Y-Zr-Cu compound YZrCu (No. 129) | r²SCAN | absorption of a small sphere in water (400 to 700 nm): 17 μm²/μm³ | absorption of a small sphere in water (700 to 1350 nm): 5.2 μm²/μm³
La-Pt-Cu compound La2PtCu (No. 38) | r²SCAN | nearest neighbours (Pt–Cu): 2.83 Å | nearest neighbours (La–Cu): 3.07 Å | nearest neighbours (La–Pt): 3.08 Å
C4H10CoKN2O7 (No. 13) | r²SCAN+U+rVV10 | electron mass (along b): 46 m_e
PdInSb (F-43m) | r²SCAN (remark: metallic, and in good metals electrons carry most of the heat) | bulk over shear modulus: 3.86 | longitudinal sound speed: 3.83 km/s | transverse sound speed: 1.68 km/s | mean sound speed: 1.90 km/s | Debye temperature: 200 K | minimum lattice thermal conductivity: 0.50 W/(m K)
Tl2Pt(CN)4 (P21/c) | r²SCAN | bulk modulus: 19 GPa
Cs2Cu2MnCl6 (cesium copper manganese chloride) (No. 12) | r²SCAN+U+rVV10 | calculated band gap: 1.99 eV
LiFeW2O8 (lithium iron tungsten oxide) (No. 15) | r²SCAN+U | calculated least direct gap slope with log volume: -0.77 eV | log moment slope with log volume: 0.04 | hydrostatic bulk modulus: 118 GPa
Li4PmHo3Te8 (R-3m) | r²SCAN+rVV10 | nearest neighbours (Li–Te): 2.99 Å | nearest neighbours (Ho–Te): 3.06 Å | nearest neighbours (Pm–Te): 3.12 Å
Ba4BiAsI2 (P2/m) | r²SCAN + SOC | valence spin splitting: 0.00 meV | valence spin splitting coefficient α: 0.00 eV Å | conduction spin splitting: 0.00 meV | conduction spin splitting coefficient α: 0.00 eV Å
NaMoF6 (sodium molybdenum fluoride) (No. 12) | r²SCAN+U | quadrupole coupling size (Mo): 9.22 MHz | highest NQR line (Mo): 2.76 MHz
Cs2KBP2 (C2/m) | HSE | calculated least direct gap: 2.58 eV | calculated band gap with spin-orbit coupling: 2.58 eV
CaAlF5 (calcium aluminum fluoride) (No. 71) | r²SCAN | bulk modulus: 90 GPa